Calculated properties

ScHf3Fe8 in R3m
functional: r2SCAN meta-GGA
DOS at EF with SOC: 0.49 per eV per atom
binding energy per atom relative to free atoms (SOC included): 5.15 eV per atom